DFT results

Task: estimate the r2SCAN+rVV10 result for SiMe3Cl adsorbed on Ge(111), with one H on each top Ge atom (molecular adsorbate, areal density 0.80 nm⁻²).
Answer: shortest nonbonded distance from adsorbate Cl to surface H 3.08 Å